Calculated properties

| formula | system | functional | remark | dopant site energy relative to the mid-film position (negative = more stable) [eV per Al] |
|---|---|---|---|---|
| a free-standing (-111) film of 6 cation layers cut from monoclinic (P21/c) HfO2 | 2×1 cell, bare, doped with 2 Al for Hf and 1 O vacancy per 87 Å² cell, dopants in the second cation layer | PBEsol on r2SCAN+rVV10 geometries | the same calculation in r2SCAN+rVV10 missed its lab check | -0.195 |